Computed values

PW91+SOC predicts that the (0001) surface of rhombohedral Sb (R-3m) (11.1 Å film) (remark: doubtful) has an average DOS within approximately ±0.2 eV of the Fermi level of 0.080 states/eV per atom.
hybrid DFT (HSE06) gives the vacancy-ordered double perovskite cesium tellurium chloride(1 1 1) surface (Fm-3m, no. 225) (6.2 Å film) a calculated smallest valence-to-conduction band gap at the same k-point of 3.913 eV.
PET-MAD-S 1.6 (machine-learned potential) predicts that ordered AlP0.5Sb0.5 (P3m1, no. 156) has a ΔEf of -0.39 eV atom⁻¹.
DFT (PBE) gives the thortveitite-type cadmium pyrovanadate(1 1 0) surface (11.1 Å film) an average nearest-neighbor distance of 1.815 angstrom, a separation of the film's two opposite outermost atomic planes of 10.05 angstrom and a shortest interatomic contact of 1.700 angstrom.
DFT (PBEsol) gives Cs2 I6 Pb1 Sn1 (P4/mmm, no. 123) (remark: doubtful: it includes the strain energy of another functional's geometry) a ΔEf of -1.12 eV atom⁻¹.
DFT (PBEsol) gives NiZnGa2 (P-3m1) a N(EF) of 0.502 states/eV per atom and a Fermi-surface average of vF of 7.989 10⁵ m/s.
MACE-MPA-0 (machine-learned potential) gives the Co1 Rh1(1 0 0) surface (C2/m, no. 12) (4.2 Å film) a surface energy σ of 1.88 J/m2.
DFT (PBE) gives the (010) surface of FeSb2 (Pnnm) (6.4 Å film) (remark: doubtful) a work function φ of 4.59 eV.
DFT (PBEsol) predicts that C54 titanium disilicide has an average DOS within approximately ±0.2 eV of the Fermi level of 0.363 states/eV per atom.
Measurements on bulk Si (Fd-3m) find a smallest direct gap of 3.5 eV (single crystal, approximate). vdW-DF-C09 gives the (0 0 1) surface plane of Si (silicon) (C2/m, no. 12) (11.0 Å film, hydrogen-capped) a calculated smallest valence-to-conduction band gap at the same k-point of 1.259 eV.
optB88-vdW predicts that the As1 Nb3 P3 Ta1(0 1 0) surface (Cm, no. 8) (8.4 Å film) (remark: doubtful: it includes the strain energy of another functional's geometry) has a surface energy σ of 2.72 J/m2.
r2SCAN+D3(BJ) gives a Bi dopant on a S site in Pt1 S1 Se3 Sn1 (P3m1, no. 156) (1 in 4) an energy of substitution of 1.86 eV.
DFT (PBEsol) predicts that the Al2 As1 In1 P2(1 0 0) surface (Imm2, no. 44) (8.0 Å film) has an electron affinity of 4.21 eV.
MACE-MPA-0+D3(BJ) (machine-learned potential) gives Al2 Ga2 In1 Sb5 (R3m, no. 160) a lowest optical-branch frequency at the BZ center (negative for an imaginary mode) of 29.42 cm⁻¹.
PET-OMat-S+D3(BJ) (machine-learned potential) predicts that Sn5S7Se3 (P3m1) has a Hill-averaged shear modulus GH of 19.98 GPa, an isotropic Young's modulus in the Voigt–Reuss–Hill (VRH) scheme of 50.68 GPa, a single-crystal elastic constant C11 of 122.8 GPa, a single-crystal elastic constant C12 of 34.23 GPa, a single-crystal elastic constant C13 of 15.02 GPa and a single-crystal elastic constant C33 of 31.09 GPa.
PET-MAD-S 1.6+D3(BJ) (machine-learned potential) predicts that C1 Pb1 S1 Si1 (R3m, no. 160) (remark: without LO-TO splitting) has a top zone-centre optical mode of 974 cm⁻¹.
GFN1-xTB (tight binding) gives C5 Ta1 Ti4 (R-3m, no. 166) a Hill-averaged shear modulus GH of 162.0 GPa, an isotropic Young's modulus in the Voigt–Reuss–Hill (VRH) scheme of 404.2 GPa, a single-crystal elastic constant C11 of 489.8 GPa, a single-crystal elastic constant C12 of 159.6 GPa, a single-crystal elastic constant C13 of 164.4 GPa and a single-crystal elastic constant C33 of 443.3 GPa.
DFT (PBE) predicts that the CsCl-type LiAg(1 1 0) surface (Pm-3m, no. 221) (13.5 Å film) has a surface energy σ of 0.59 J/m2.
hybrid DFT (HSE06) predicts that a (001)-oriented film of ordered Zr0.5Ti0.5O2 (about 8 Å thick ({001} on the underlying tetragonal axes)) has an ionization potential of 7.20 eV.
PET-MAD-S 1.6 (machine-learned potential) predicts that Sn substituting for In in InGaSbAs (R3m) (1 in 7) has an energy of substitution of 0.39 eV.
hybrid DFT (HSE06) gives the (11-20) surface plane of LiSbO3 (lithium antimonate) (R-3, no. 148) (7.8 Å film) a calculated energy gap of 3.80 eV.
DFT (PBEsol) gives Cd2 Hg3 Se2 Te3 (Imm2, no. 44) a volume per atom of 32.1 Å³ per atom.
PET-OMAD-S (machine-learned potential) gives As1 Ga2 N1 (P-4m2, no. 115) a Hill-averaged shear modulus GH of 61.75 GPa, an isotropic Young's modulus in the Voigt–Reuss–Hill (VRH) scheme of 154.6 GPa and an energy relative to the composition-weighted average of GaAs and GaN in their F-43m forms of 294.1 meV/atom.
r2SCAN+D3(BJ)-ATM predicts that HfSnGeSiO8 (Imm2) has a bulk modulus of 233 GPa.